{"formula": "Si–Si oxidation by ClO⁻(aq) in silicon modeled as the SiHF2-SiH3 cluster", "case": "3 extra explicit H2O, [etchant] = 1 M, multistep oxidation pathway", "xc": "ωB97M-V/SMD//B3LYP-D4", "remark": "this method missed its lab check; no saddle was found, so a constrained structure stands in for it", "electronic energy of the second transition state relative to the separated reactants (Si-O forms and Si-O breaks) [kJ/mol]": -33.8}